First-principles data

Within HSE, a Mo substitutional on Ti (MoTi) in rutile TiO₂ (space group P4₂/mnm) (charge -1, spin 3/2, about D2h symmetry) is found to have a sum of Mo atomic spin populations of 2.18 electrons, a sum of O atomic spin populations of 0.38 electrons and a sum of Ti atomic spin populations of 0.45 electrons.